Computed values

Formula & Space group & System & Functional & Remark & E_form [eV] \\
\hline
Hf4 In2 N7 Sc1 & C2/m & neutral nitrogen vacancy defect (Vac(N)) (next to 6 Hf), 28 atoms per supercell, pure elements as reference & hybrid DFT (HSE06) & doubtful: it includes the strain energy of another functional's geometry & 4.57 \\
Cd1 Te3 Zn2 & Cmc21 & neutral zinc vacancy defect (Vac(Zn)), 36 atoms per supercell, pure elements as reference & DFT (r2SCAN) & - & 2.64 \\